{"compound": "In2Pd3Na3", "space_group": "No. 189", "method": "r2SCAN", "magnitude of the Pd quadrupole coupling constant [MHz]": 130, "position of the highest-frequency peak in the palladium NQR spectrum [MHz]": 38.7, "principal component of the electric field gradient at the indium site [×10²¹ V/m²]": 4.36, "EFG asymmetry parameter η at the In site": 0.00, "magnitude of the In quadrupole coupling constant [MHz]": 81.3, "position of the highest-frequency peak in the indium NQR spectrum [MHz]": 13.6}
{"compound": "RuNiTe4", "space_group": "No. 14", "method": "HSE06", "calculated band gap [eV]": 0.32}
{"compound": "AlAu4Ag2Y", "space_group": "No. 166", "method": "r2SCAN", "unscreened Drude plasma energy [eV]": 5.95, "minimum unscreened plasma energy over polarizations [eV]": 5.33, "lowest volume plasmon energy E_p [eV]": 11.40, "quasi-static Q_LSPR (−ε_1/ε_2) at 633 nm": 0.73, "solar absorptance α_s (opaque) [%]": 28, "T_lum (film thickness 10 nm) [%]": 23}
{"compound": "La2Ir4InSi3", "space_group": "P-4m2", "method": "r2SCAN", "mean ε2 over 800–2500 nm (interband only, no Drude term)": 31}
{"compound": "InRh4La2Sb3", "space_group": "No. 115", "system": "121Sb Mössbauer effect", "method": "r2SCAN", "average isomer shift relative to InSb [mm/s]": 2.08}
{"compound": "IrPdAg2F8", "space_group": "No. 2", "method": "HSE06", "calculated minimum direct band gap [eV]": 1.73}
{"compound": "SnRhCoMg", "space_group": "No. 216", "method": "r2SCAN", "largest on-site spin moment (sphere-integrated) [Bohr magnetons]": 1.42}
{"compound": "Ti2MnS4", "space_group": "No. 12", "method": "HSE06", "calculated minimum direct band gap [eV]": 1.00}
{"compound": "WO(PO4)", "space_group": "C2/c", "method": "r²SCAN+U", "elastic stiffness constant C44 [GPa]": 37.5, "elastic stiffness constant C55 [GPa]": 154, "elastic stiffness constant C66 [GPa]": 42.4, "elastic stiffness constant C15 [GPa]": 75.7, "elastic stiffness constant C25 [GPa]": -2.9, "elastic stiffness constant C35 [GPa]": -62.0}
{"compound": "PdHgNa2F8", "space_group": "No. 10", "method": "HSE06", "calculated minimum direct band gap [eV]": 3.87, "calculated E_g (with SOC) [eV]": 3.68, "calculated lowest direct energy gap with spin–orbit effects [eV]": 3.82}
{"compound": "FeZrHfSi2", "space_group": "No. 12", "method": "r2SCAN", "DOS at the Fermi level (SOC included) [per eV per atom]": 0.46, "SOC-corrected cohesive energy [eV atom⁻¹]": 5.87}
{"compound": "HAsO3", "space_group": "P21/c", "method": "r²SCAN+rVV10", "E_above_hull [meV atom⁻¹]": 35, "atomization energy per atom [eV atom⁻¹]": 3.97, "density [g/cm3]": 3.55}